4H-SiC (space group P63mc), vanadium (V, which isn't a vacancy) on Si's site, 4H polytype, charge 0, spin 1/2, on the quasi-cubic site of Si, about Cs symmetry, nucleus: C with 3 Si at 1.87 to 1.88 Å and 1 V at 1.99 Å, 1.99 Å from the atom with the most spin / HSE06 hybrid DFT / ¹³C isotropic hyperfine parameter a_iso: -19.8 MHz / dipolar ¹³C hyperfine coupling constant T (A∥ = a_iso + 2T): -0.90 MHz / local spin population from Voronoi analysis: -0.012 electrons / N_s↑ − N_s↓ in the atom's PAW sphere: -0.003 electrons / site-projected net spin of p character (PAW sphere): -0.017 electrons